DFT results

Within DFT-HSE06, lithium substituting for magnesium neighboring scandium substituting for magnesium (Li_Mg–Sc_Mg) in MgO (magnesium oxide) (charge +1, spin 1/2, about Cs symmetry, nucleus: O with 5 Mg at 2.06 to 2.11 Å and 1 Li at 2.07 Å, 2.99 Å from the atom with the most spin, mean of 2 alike) (remark: HSE06, which gave the structure, may spread the hole too far) is found to have a ¹⁷O Fermi contact term of -4.63 MHz, an A_dip(¹⁷O) (A∥ = A_iso + 2A_dip) of -9.60 MHz, an oxygen-17 quadrupole coupling constant (QCC) of -1.16 MHz, an asymmetry parameter η of 0.16, a spin-up minus spin-down electron count in the atom's Voronoi cell of 0.057 electrons and a s-projected spin magnetization within the atom's PAW sphere of 0.001 electrons. Within transition-state theory on rev-vdW-DF2//r²SCAN+rVV10, the reaction GeH4(g) → GeH3* + H* (dissociative adsorption; GeH3 goes to the N atom and H to the Ga atom) at two top atoms that face each other across a trough (bare Ga and bare N) on bare GaN(10-10) (periodic surface cell, 1.32 nm²) (remark: r2SCAN+rVV10 missed its lab check on barriers) is found to have a log rate (base 10, s⁻¹ per free site) with the gas at 1 Torr as the initial state, at 700 °C of 2.9, a log rate (base 10, s⁻¹ per free site) with the gas at 1 Torr as the initial state, at 900 °C of 2.9, a log rate (base 10, s⁻¹ per free site) with the gas at 1 Torr as the initial state, at 1100 °C of 3.0, a log k (base 10, s⁻¹) referenced to the adsorbed state, T = 700 °C of 10.4, a log k (base 10, s⁻¹) referenced to the adsorbed state, T = 900 °C of 10.6 and a log k (base 10, s⁻¹) referenced to the adsorbed state, T = 1100 °C of 10.8. Within r²SCAN+rVV10, the reaction Si-C + HCl → Si-Cl + H-C of one molecule with one Si-C bond in amorphous SiOCN with 11% H (modelled as Si40O40N18C10H14) (at one 2.02 Å bond picked as typical, with the attacked Si bonded to 2 O and 2 C, and the leaving C to 4 Si at angles of 100°, 110° and 122° to the bond, in the product) (remark: the glass is a bond-switching model; other bonds change too) is found to have an internuclear distance r between the attacked silicon and the leaving carbon of 3.76 angstrom, a distance of the molecule's chlorine atom from the attacked silicon atom of 2.27 angstrom, a Cl(molecule)–H(transferred) distance of 3.96 angstrom and an internuclear distance r from the migrating H to the leaving-group C of 1.11 angstrom. the aqueous reaction H2O + H16Ge10 (SMILES [GeH2]1[GeH]2[GeH2][GeH]3[GeH2][GeH]1[GeH2][GeH]([GeH2]2)[GeH2]3) → H18Ge10O (SMILES [OH][GeH]1[GeH2][GeH]2[GeH2][GeH]([GeH3])[GeH2][GeH]([GeH2]1)[GeH2]2) (undissociated molecules at 1 mol/L in pure water, no explicit solvent) was studied in PBE0-D3(BJ)/SMD//B3LYP-D4 (remark: checked against only a few measurements), where its ΔG at 25 °C equals 62.0 kJ mol⁻¹. Within r²SCAN on HSE06 geometries, titanium substituting for silicon neighboring a nitrogen interstitial (Ti_Si–N_i) in 4H-silicon carbide (4H polytype, charge 0, spin 1/2, on the quasi-cubic site of Si, about Cs symmetry, nucleus: Si with 4 C at 1.85 to 1.89 Å, 2.65 Å from the atom with the most spin, mean of 2 alike) (remark: the isotropic part lacks core polarization) is found to have an isotropic ²⁹Si hyperfine parameter A_iso of -98.1 MHz and an anisotropic ²⁹Si hyperfine constant b (A∥ = a + 2b) of -13.9 MHz. An N atom (bonded to 2 C and Ta, and to Mo of the surface; one of 3 alike) of intact adsorbed Ta(NMe2)5 on Mo(110) (clean surface) (adsorbed at a surface density of 0.89 × 10¹⁴ per cm²) was studied in RPBE ΔSCF on r²SCAN+rVV10 geometries (remark: not checked against measurements; partly dissociated, with a bond stretched by over 18%; at best metastable, as a reacted form is lower), where its core-level N 1s binding-energy shift (relative to N bonded to 2 C and Ta in gaseous Ta(NMe2)5, a mean over 5 such atoms, after adding the adsorbate-free surface's work function) equals 0.17 eV. the gas-phase dissociative ionization e⁻ + Co(vtms)(CO)(NO) → Co(CO)(NO) + SiMe3(vinyl)⁺ + 2 e⁻ (vtms: vinyltrimethylsilane) was studied in r²SCAN-D4//ωB97X-D3(BJ) (remark: not checked against measurements), where its thermodynamic energy threshold E_thr at 0 K equals 10.74 eV. Within r²SCAN+rVV10, the band of the N-H stretch of weakly hydrogen-bonded NH bonded to Al and Si (one mode per cell) at the reacting site after the step N-H* + SiMe3(NMe2) → N-SiMe3* + HNMe2 on AlN(10-10), with one NH2 on each top Al and one H on each top N (0.9 nm² cell) (remark: not checked against measurements; the product may have lower forms) is found to have a per-cell infrared absorption intensity for light polarized normal to the surface of 0.8 km/mol. Within optB88-vdW//rev-vdW-DF2, the Si2Cl6 adsorbate on the CoSi(100) slab with mixed Co–Si termination and a pre-existing adlayer of 2.6 CH2CHCH2 units per nm² (cell cross-section 1.17 nm^2) (remark: the same calculation in rev-vdW-DF2 missed its lab check on clean surfaces; it may split as it lands; an adsorbed state may be short-lived) is found to have a shift in adsorption energy vs. the clean surface (positive if weaker) of 0.15 eV. Within r²SCAN+rVV10 on rev-vdW-DF2 geometries, an ordered monolayer of the alkyne C12H5F17 (Si-H* + R-C≡CH → Si-CH=CHR*, R = 1H,1H,2H,2H-perfluorodecyl) on Si(110) with every atop Si site capped by one H atom (2-molecule cell, 3.19 molecules/nm²) (remark: not checked against measurements) is found to have an energy change per molecule on reaction of the gas with the uncoated surface (negative if energy is released) of -2.88 eV. Within transition-state theory on RPBE//r²SCAN+rVV10, the reaction AsH2* → AsH* + H* (decomposition of an adsorbed fragment; the group's H moves to a surface Ge atom that is two bonds from its site, and its As atom bonds to a surface Ge atom that is two bonds from its site) at the two atoms of one dimer (Ge-AsH2 and Ge-H) on otherwise clean Si(001)-2×1, with its top layer of Ge (2.36 nm² cell) (remark: r2SCAN+rVV10 missed its lab check on barriers; a bare dimer is flat rather than buckled in some state; a spin crossing wasn't calculated; a state with two lone dangling bonds may have a lower, spin-polarized form; its electronic state is in doubt) is found to have a log10[k(400 °C)/s⁻¹] of 5.5, a log10[k(600 °C)/s⁻¹] of 7.2, a log10[k(800 °C)/s⁻¹] of 8.2 and a log10[k(1000 °C)/s⁻¹] of 8.9. An In atom (with a share of the trapped electrons; neighbours O at 2.10, 2.10 and 2.34 Å; H at 2.39 Å; nearest metal In at 2.78 Å; 1.41 Å from the defect) at an O vacancy holding one H (charge -1; as H on metal; the missing O was bonded to 2 In and 1 Zn; nearest metals In at 1.4 Å, In at 2.0 Å, Zn at 3.1 Å, Zn at 3.2 Å and In at 3.7 Å) in amorphous In-Zn oxide (In:Zn = 2:1) was studied in HSE06 on r²SCAN geometries (remark: such values missed their lab check, which had only other elements; a learned potential made the glass; metals trap two of the electrons, and in HSE06 such forms are almost never as stable as charge +1; includes a lasting rearrangement of the glass), where its ¹¹⁵In quadrupolar coupling constant C_Q equals 339 MHz and its electric field gradient asymmetry parameter equals 0.75. the gas-phase ion-pair formation e⁻ + Mo(CO)5(py) → Mo(CO)5⁻ + pyridine⁺ + e⁻ (py: pyridine) was studied in B2GP-PLYP-D3(BJ)//ωB97X-D3(BJ) (remark: not checked against measurements), where its thermodynamic energy threshold E_thr at 0 K equals 8.77 eV. Within B2GP-PLYP-D3(BJ)//ωB97X-D3(BJ), gaseous BBr3(NHMe2) (name: tribromo(dimethylamine)boron) (remark: not checked against measurements) is found to have a vertical ionisation energy (VIE) of 9.33 eV, an adiabatic ionization energy of 8.90 eV, an adiabatic electron affinity for forming the anion as weakly bound fragments of 0.45 eV and an E(neutral) − E(anion) at the optimised anion geometry (weakly bound fragments) of 3.03 eV. bond cleavage in HCOOH* yielding CHOH* and O* on the (111) facet of Ir after preadsorption of 1.2 C5H4Et per nm² (cell cross-section 1.61 nm^2) was studied in rev-vdW-DF2 (remark: this method missed its lab check on clean surfaces' barriers), where its activation energy (Ea) relative to the adsorbed reactant state equals 0.74 eV and its transition-state energy relative to the separately adsorbed products equals 0.54 eV. Within r²SCAN+rVV10, the etch step HF(g) → F (on 1 Zr) + H (on 1 O) (HF splitting its H-F bond, starting over Zr and O) on hydroxylated (001) surface of monoclinic ZrO2, with bridging OH at 7.5 nm⁻² (supercell cross-section 1.07 nm²) is found to have a ΔZPE for reactant adsorption of 0.04 eV and a ZPE correction to the reaction energy (separated reactants → product) of 0.10 eV. gaseous Zr(NMe2)3(O2CH) (name: tris(dimethylamido)(formato)zirconium) was studied in PBE0-D3(BJ)//ωB97X-D3(BJ) (remark: not checked against measurements; the ion is at best metastable), where its adiabatic electron affinity (AEA) equals -0.17 eV and its anion vertical detachment energy equals 0.28 eV. La_Hf in a stack of (010)-oriented m-HfO2 between (110)-oriented Mo electrodes (interface 1, m-HfO2 side, 5.4 Å from the electrode's surface plane, site bonded to 7 O, 9.4×10¹³ /cm²) was studied in LAK (remark: one site in one model), where its charge state at the electrode Fermi level equals -1 e, its number of electrons transferred from the defect to the electrode (Bader) equals -0.29 and its qB(La), the net Bader charge equals 2.16 e. A freestanding 0.44 nm thick membrane with (101) surface orientation, made of Al3Zr (zirconium trialuminide) (I4/mmm) (D023, 9 atomic planes, Al on top and bottom, termination cut 0.49 Å over the next Al layer, 300 K, j ∥ [010]) was studied in PBEsol + non-self-consistent spin-orbit coupling on rescaled r²SCAN geometries (remark: not checked against measurements; the relaxation wasn't fully converged; functionals differ widely on its moments), where its ballistic conductance normalised to width equals 3.30 G₀/nm, its Sharvin conductance per unit cross section GSh/A equals 0.585 ×10¹⁵ S/m², its ballistic conductance per area normalized to the bulk value equals 1.32 and its conductivity relative to bulk at the same constant relaxation time equals 0.501. One NH3 molecule in amorphous GeO2 was studied in transition-state theory on r²SCAN on r²SCAN+rVV10 geometries (remark: not checked against measurements; a learned potential made the glass; may hold only below about 10^-8 Pa; uncertain by an order of magnitude or more; a real film may be far more permeable; in some cells a lower path may be missing, or one of the path's saddles is unconfirmed, so the barrier may be too low), where its log10 P (P in mol m⁻¹ s⁻¹ Pa⁻¹, dilute gas, 25 °C, median of 5 cells) equals -23.1. Within DFT-r2SCAN, vacancy-mediated migration of scandium in RhAl (rhodium aluminide) (Pm-3m) (occupying the Rh lattice site, associated with a missing Rh atom) (remark: not checked against measurements; an upper bound; activation energies built on it missed their lab check) is found to have a 3D migration barrier of 3.84 eV and an energy of the highest solute–vacancy exchange transition state above the lowest-energy solute–vacancy pair of 1.85 eV. The reaction O-V(NEtMe)3* → O-VH(NEtMe)2* + MeN=CHMe (β-hydride elimination; following O-H* + V(NEtMe)4 → O-V(NEtMe)3* + HNEtMe; the grafted V is bonded to one O of the surface) on α-cristobalite SiO2(101) with 4.9 single silanols per nm² (1.63 nm² cell) was studied in transition-state theory on ωB97M-V//r²SCAN+rVV10 (remark: not checked against measurements; the products lie above the transition state), where its log10[k(100 °C)/s⁻¹] equals -12.1, its log10[k(200 °C)/s⁻¹] equals -6.9, its log10[k(300 °C)/s⁻¹] equals -3.5 and its log10[k(400 °C)/s⁻¹] equals -1.1. an isolated Al adatom at the A step of stepped Hf(0001) (square microfacet) was studied in transition-state theory on PBEsol (remark: the same calculation in r2SCAN+rVV10 missed its lab check on barriers; the prefactor is assumed, and may be tenfold off), where its exchange rate per path for step descent at 25 °C equals 5.7e+06 s⁻¹, its exchange rate per path for step descent at 100 °C equals 9.2e+07 s⁻¹, its exchange rate per path for step descent at 250 °C equals 2.2e+09 s⁻¹ and its exchange rate per path for step descent at 400 °C equals 1.3e+10 s⁻¹. Hafnium substituting for indium neighboring tungsten substituting for indium (Hf_In–W_In) in InGaZnO4 (IGZO) (P2/m) (ordered cations, on the In site with 6 O neighbours (mean 2.19 Å) and the In site with 6 O neighbours (mean 2.19 Å), spin 1 μB at q = +3 and 2 μB at q = +2, metastable configuration at q = +2) was studied in DFT-r2SCAN (remark: the pair isn't bound at some charges; such energies were too low in their lab check), where its vertical electron photoionization energy of the defect in charge state +2 equals 0.99 eV and its vertical emission energy for radiative hole capture at charge state +2 equals 0.80 eV. interstitial oxygen near the Al2O3/Ge(001) heterointerface (0.5 Å into the Ge from interface 2, the lower (001) face of Ge against Al2O3, bonded to 3 Ge at charge 0, bonded to 1 Al + 2 Ge at charge -2) was studied in TASK (remark: one site in one model; shallow levels aren't counted; includes a wider rearrangement of the stack; the defect moves or rebonds away from this site), where its charge state of lowest formation energy with EF at the germanium valence band edge equals 0.00 e and its charge state of lowest formation energy at the Ge conduction band minimum equals -1 e. A Zn atom (bonded to 4 O and 1 H; to 4 O without the defect; 1.81 Å from the defect) at interstitial H (charge -1; as H on metal; nearest metals Ga at 1.8 Å, Zn at 1.8 Å, Zn at 2.8 Å, In at 2.9 Å and Ga at 3.1 Å) in amorphous multicomponent oxide with In, Ga and Zn cations in a mole ratio of 1:3:2 was studied in HSE06 on r²SCAN geometries (remark: such values missed their lab check; a learned potential made the glass; usually not the lowest form at this charge), where its ⁶⁷Zn quadrupolar coupling constant C_Q equals -9.4 MHz. the vapor-phase protonolysis of Al(CH3CH(CH3)O)(CH3)2 with HI, yielding Al(CH3CH(CH3)O)(CH3)I + CH4 was studied in ωB97X-D3(BJ), where its change in entropy from reactants to products at 298 K and 1 bar equals -21.7 J/(mol K) and its ZPE contribution to the enthalpy of reaction equals 13.6 kJ mol⁻¹. Within DFT-r2SCAN, an N vacancy near the interface of pseudomorphic Al0.25Ga0.75N on GaN(0001) (6.2 Å into the GaN from interface 2, the N face, (000-1), of GaN against Al0.25Ga0.75N, total charge +1, reaction: the N vacancy + H2 → 2 H on its cations) (remark: one path at one site in one model; not checked against measurements) is found to have a forward reaction barrier of 0.12 eV, a reverse barrier of 1.92 eV and a reaction energy (negative = exothermic) of -1.80 eV. Within LAK with a full core hole on r²SCAN geometries, the mean spectrum of 8 random O atoms in amorphous Ga-Zn oxide (Ga:Zn = 1:2) (defect-free, quenched sample 7, 1 eV broadening, energy scale calibrated to ZnO's measured peak) (remark: not checked against measurements; a learned potential made the glass) is found to have a cross-section at the top of the only O K-edge NEXAFS peak of 1.01 Mb. the reaction Rh(MeCp)(chd)* → Rh(MeCp)* + chd* on Rh(111) precovered with 7.6 O per nm² (1.57 nm² cell, chd: 1,3-cyclohexadiene) was studied in harmonic transition-state theory on RPBE//rev-vdW-DF2 (remark: includes a transfer of charge that depends on the cell, and is probably overstated; the layer has a lower arrangement that the search missed; the search may have missed a lower arrangement of the layer; DFT didn't follow the whole path; may be too fast, as any rise to the separated fragments isn't counted), where its log₁₀ of the forward rate constant kf (s⁻¹) at 200 °C equals -2.8, its log₁₀ of the forward rate constant kf (s⁻¹) at 300 °C equals -0.3 and its log₁₀ of the forward rate constant kf (s⁻¹) at 400 °C equals 1.5. Within r²SCAN+rVV10//rev-vdW-DF2, decomposition of adsorbed CNH2 to adsorbed NH2 and adsorbed atomic carbon on Co/Si-terminated CoSi2(110) (remark: not checked against measurements) is found to have a surface reaction energy ΔE, each adsorbate in its own cell of -0.57 eV. H interstitial in amorphous In-Ga-Mg-O (In:Ga:Mg = 1:1:1) (sample #5, 154 atoms) was studied in HISS (remark: a learned potential made the glass; not checked against measurements), where its +1/-1 charge-state transition level measured downward from the CBM (each charge at its preferred site, non-hydride configurations excluded at -1) equals -0.51 eV and its energy of the conduction band minimum relative to the (+1/-1) transition level, between each charge state's most favourable site equals -0.22 eV.